| Compound | Symmetry | Method | Remark | Formation energy from the elements [eV/atom] |
|---|---|---|---|---|
| InNb$_2$C MAX phase | - | MS-PBEl | - | -0.49 |
| Sn$_3$Cu$_2$ | No. 164 | DFT (PBEsol) | - | 0.07 |
| AgYBaSe$_3$ | No. 63 | GAM | - | -1.20 |
| NaRb$_5$O$_2$Te | No. 123 | DFT (PBEsol) | - | -1.00 |
| Al$_2$GaTa | No. 139 | PET-OMat-S (machine-learned potential) | - | -0.29 |
| Mg4HgO5 | C2/m | AM05 | doubtful: it includes the strain energy of another functional's geometry | -2.22 |
| CsCdP | P4/nmm | DFT (r2SCAN) | - | -0.46 |
| Al$_2$GaSb$_3$ | No. 44 | TM | - | -0.05 |
| AlGa$_2$BSb$_4$ | No. 156 | PET-OMat-S (machine-learned potential) | - | 0.12 |
| RhLaP | No. 194 | WC | - | -1.27 |
| Hf$_4$C$_2$AsSe | No. 187 | BEEF-vdW | - | -1.07 |
| SnGaMg$_5$ | No. 123 | PET-OMAD-S (machine-learned potential) | - | -0.13 |